First-principles data

A surface Hf atom (bonded to 4 O and 4 F; 2.7 Å below the adsorbate-free surface's top heavy atom; one of 3 alike) beside intact adsorbed aniline on fluorinated monoclinic HfO2(-111), with 18.3 F per nm² (coverage 0.76 per nm²) was studied in r2SCAN on r2SCAN+rVV10 geometries (remark: the surface is metastable, as it has a lower form; a bond of the surface opens), where its Bader charge of Hf (ground state) equals 2.69 e, its Bader charge of Hf (with the core hole, counting its charge) equals 2.86 e and its range of the initial-state Hf 4f7/2 shifts over the like atoms (highest less lowest) equals 0.10 eV.